{"compound": "intermetallic FeZn₆", "space_group": "Fm3̄m", "system": "FM spin arrangement", "method": "MS-B86bl", "DOS near E_F (about ±0.4 eV) [states/eV per atom]": 0.307, "largest atomic spin magnetic moment [μB]": 1.798}
{"compound": "ScNi3Ga2", "space_group": "P63/mmc", "system": "-3% uniaxial strain along [0001]", "method": "LDA", "DOS near E_F (about ±0.4 eV) [states/eV per atom]": 0.509}
{"compound": "rhodium silver germanide (Rh₂AgGe)", "space_group": "Fm3̄m", "method": "r²SCAN", "DOS near E_F (about ±0.4 eV) [states/eV per atom]": 0.467}
{"compound": "intermetallic NiPdIn₂", "space_group": "Pmm2", "system": "+1% equibiaxial strain in (001)", "method": "HSE06", "DOS near E_F (about ±0.4 eV) [states/eV per atom]": 0.292, "E_strain [meV per atom]": 1.648, "average in-plane stress (tensile positive) [GPa]": 1.676}
{"compound": "intermetallic MgPd₂Zn", "space_group": "Fm3̄m", "method": "PBEsol", "remark": "doubtful: the k-mesh, or the interpolation on it, may be too coarse", "DOS near E_F (about ±0.4 eV) [states/eV per atom]": 0.338}
{"compound": "intermetallic Y₂ScZn₆Al₆", "space_group": "Fmmm", "system": "uniaxial strain ε = +1.2% along [001]", "method": "HSE06", "DOS near E_F (about ±0.4 eV) [states/eV per atom]": 0.229, "E_strain [meV per atom]": 1.233, "σ (uniaxial, tension positive) [GPa]": 1.687}
{"compound": "cobalt platinum nickel silicide (CoPtNi₆Si₈)", "space_group": "Pm", "method": "PBEsol", "DOS near E_F (about ±0.4 eV) [states/eV per atom]": 0.274}
{"compound": "intermetallic Fe₆Cu₃PdNi₂", "space_group": "P4/mmm", "system": "-1.5% equibiaxial strain in (001)", "method": "r²SCAN", "DOS near E_F (about ±0.4 eV) [states/eV per atom]": 0.608, "spin polarization ratio near the Fermi energy [%]": -54.98, "largest atomic spin magnetic moment [μB]": 3.025, "E_strain [meV per atom]": 4.206, "average in-plane stress (tensile positive) [GPa]": -3.881}
{"compound": "hafnium zirconium titanium nitride (HfZrTiN₃)", "space_group": "P2/m", "method": "LDA", "DOS near E_F (about ±0.4 eV) [states/eV per atom]": 0.352}
{"compound": "titanium vanadium oxide (TiV₃O₈)", "space_group": "Pm", "system": "+1.2% shear, axes [100] and [010]", "method": "PBEsol", "DOS near E_F (about ±0.4 eV) [states/eV per atom]": 0.360, "spin polarization ratio near the Fermi energy [%]": 73.35, "largest atomic spin magnetic moment [μB]": 1.066, "E_strain [meV per atom]": 0.171, "τ [GPa]": 0.285}
{"compound": "TaW3S3Se5", "space_group": "P3m1", "method": "vdW-DF2", "DOS near E_F (about ±0.4 eV) [states/eV per atom]": 0.211}
{"compound": "GaVS4", "space_group": "Pnc2", "method": "r²SCAN", "DOS near E_F (about ±0.4 eV) [states/eV per atom]": 0.388}
{"compound": "nickel silver sulfide (Ni₂AgS₄)", "space_group": "P2/m", "system": "at 3 GPa", "method": "mTASK", "DOS near E_F (about ±0.4 eV) [states/eV per atom]": 0.260}
{"compound": "intermetallic PdGa₅", "space_group": "I4/mcm", "system": "+4.5% shear, axes [110] and [001]", "method": "MVS", "DOS near E_F (about ±0.4 eV) [states/eV per atom]": 0.237}
{"compound": "intermetallic TaNiPt", "space_group": "C2/m", "system": "at 6 GPa", "method": "TM", "remark": "doubtful: the average over energy may be far from the value at the Fermi level itself, and can even change the other way", "DOS near E_F (about ±0.4 eV) [states/eV per atom]": 0.471}
{"compound": "Ag8CuBi3", "space_group": "P3m1", "method": "r²SCAN", "remark": "doubtful", "DOS near E_F (about ±0.4 eV) [states/eV per atom]": 0.345}
{"compound": "W2Re2S5Te3", "space_group": "P3m1", "system": "+2% biaxial strain in the (0001) plane", "method": "r2SCAN+D3(BJ)", "DOS near E_F (about ±0.4 eV) [states/eV per atom]": 0.406, "E_strain [meV per atom]": 9.891, "average in-plane stress (tensile positive) [GPa]": 3.710}
{"compound": "titanium molybdenum tantalum telluride (TiMo₂TaTe₈)", "space_group": "P6̄m2", "method": "HSE06", "DOS near E_F (about ±0.4 eV) [states/eV per atom]": 0.213}
{"compound": "iron oxide (Fe₉O₁₀)", "space_group": "P1̄", "method": "MVS", "remark": "not the ground state", "DOS near E_F (about ±0.4 eV) [states/eV per atom]": 0.410, "spin polarization ratio near the Fermi energy [%]": -100, "largest atomic spin magnetic moment [μB]": 3.846}
{"compound": "vanadium manganese copper silicide (V₁₀MnCuSi₄)", "space_group": "I4̄2m", "system": "at 10 GPa", "method": "r²SCAN", "DOS near E_F (about ±0.4 eV) [states/eV per atom]": 0.656}
{"compound": "SnPtS₂Te₂", "space_group": "Imm2", "method": "WC", "DOS near E_F (about ±0.4 eV) [states/eV per atom]": 0.242}
{"compound": "NbW₃S₅Te₃", "space_group": "P3m1", "system": "-1.5% equibiaxial strain in (0001)", "method": "LDA", "DOS near E_F (about ±0.4 eV) [states/eV per atom]": 0.308}
{"compound": "tin mercury zinc telluride (SnHg₂Zn₃Te₆)", "space_group": "C2", "method": "PBEsol", "DOS near E_F (about ±0.4 eV) [states/eV per atom]": 0.337}
{"compound": "Sc8Pt4Cu2ZnCd", "space_group": "P2/m", "method": "r²SCAN", "DOS near E_F (about ±0.4 eV) [states/eV per atom]": 0.582}